Simulation summary

According to RPBE, BaNbSb$_{2}$ (space group I4/mmm) (lattice fixed to that of BaWSb$_{2}$) has a theoretical electronic band gap of 0.0 eV.